Calculated properties

Lu2Sn2O7 (Fd-3m) by r2SCAN+D3(BJ)-ATM → mean atomic volume 12.3 A^3/atom
SrAg<sub>2</sub>Se<sub>2</sub> (P-3m1, No. 164) by N12 → θ<sub>D</sub> from the mean sound velocity 208.4 K
ordered Ba<sub>0.25</sub>Sr<sub>0.75</sub>S (P4/mmm, No. 123) by DFT (LDA) (remark: without LO-TO splitting) → top zone-centre optical mode 258 cm^-1
ordered Ge<sub>0.5</sub>Si<sub>0.5</sub>C (R3m, No. 160), at 5 GPa by DFT-r2SCAN (remark: doubtful: two programs disagree under PBEsol) → κ<sub>L</sub> perpendicular to c at 300 K 243.4 W m⁻¹ K⁻¹
Ti2Ni2InBi (I-42d) by r2SCAN+rVV10 → heat of formation -0.38 eV atom⁻¹
Cd3Hg2SeTe4 (R3m), -2.4% biaxial strain in the (10-10) plane by DFT-r2SCAN → lowest zone-center optical phonon frequency (negative if imaginary) 14.51 cm^-1
CaZn4 (I4/mmm) by DFT-HSE06 → lowest zone-center optical phonon frequency (negative if imaginary) 68.09 cm^-1
ordered Pb<sub>2</sub>ZnS<sub>1.5</sub>Se<sub>1.5</sub> (P3m1, No. 156) by DFT-PBEsol (remark: without LO-TO splitting) → top zone-centre optical mode 292 cm^-1
ordered Ga<sub>0.4</sub>Al<sub>0.6</sub>P<sub>0.6</sub>Sb<sub>0.4</sub> (R3m, No. 160) by DFT-HSE06 → computed E<sub>g</sub>^dir 0.504 eV
YCo<sub>2</sub>BGe (I4mm, No. 107) by DFT-PBEsol → DOS within ~0.2 eV of E<sub>F</sub> 0.470 states/eV per atom, shear modulus (VRH average) 98.86 GPa, VRH-averaged elastic modulus E 241.6 GPa, elastic stiffness coefficient c<sub>11</sub> 294.1 GPa, elastic stiffness coefficient c<sub>12</sub> 112.9 GPa, elastic stiffness coefficient c<sub>13</sub> 99.99 GPa
Ni<sub>4</sub>AgSb (C2/m, No. 12) by DFT-r2SCAN → DOS within ~0.2 eV of E<sub>F</sub> 0.813 states/eV per atom
BaSr2Sb2 (P-3m1) by B1WC → computed E<sub>g</sub>^dir 1.626 eV